{"formula": "HgCu2Te2", "sg": "No. 59", "xc": "HSE06", "calculated band gap Eg [eV]": 0.00}
{"formula": "ordered MgSn0.5Ge0.5N2", "sg": "No. 31", "case": "[100] axis strained uniaxially by -1%", "xc": "DD-RSH-CAM", "calculated band gap Eg [eV]": 3.36}